Calculated properties

[r²SCAN] PtNi5 (No. 187): magnetic moment = 0.68 μB/atom
[GGA-PBEsol] SrMn2Sb2 (No. 164), +2% (0001) biaxial strain, out-of-plane dimension fixed (remark: not the ground state): magnetic moment = 1.46 μB/atom